Q: What does DD-PBE0 on HSE06 geometries give for a nearest-neighbor F_{O}–F_{O} pair in ferroelectric orthorhombic HfO2 (charge -1, spin 1/2, on the O site with 3 Hf at a mean 2.10 Å and the O site with 4 Hf at a mean 2.18 Å, about C1 symmetry, nucleus: Hf with 6 O at 2.09 to 2.26 Å, 3.19 Å from the atom with the most spin) (remark: this charge is never the stable one; the electron may be partly the host's own)?
A: The local spin population from Voronoi analysis is 0.186 electrons.